First-principles data

[Boltzmann equation in r²SCAN+U+rVV10] NbMoF8 (space group Cmmm), temperature: 300: avg. phonon Γ/ω (r2SCAN+U+vdW, 300 K) = 4.0 %, off-diagonal share of the phonon thermal conductivity at 300 K in an r2SCAN+U BTE calculation = 15.49 %
[Boltzmann equation in r²SCAN+U+rVV10] V2O3F2 (space group C2/m), temperature: 300: avg. phonon Γ/ω (r2SCAN+U+vdW, 300 K) = 7.1 %, off-diagonal share of the phonon thermal conductivity at 300 K in an r2SCAN+U BTE calculation = 11.53 %